First-principles data

| formula | case | method | remark | shortest bond length O-Hf [Å] | longest bond length O-Hf [Å] | bond length O-Zr (to the adsorbate) [Å] |
|---|---|---|---|---|---|---|
| bare monoclinic HfO2(-111) | surface O atom (bonded to 3 Hf, and to Zr of the adsorbate; 0.9 Å below the adsorbate-free surface's top heavy atom) beside the adsorbed product of the step ZrCl4 → ZrCl3* + Cl*, coverage 0.76 per nm² | r2SCAN+rVV10 | the product may have lower forms | 2.17 | 2.24 | 2.22 |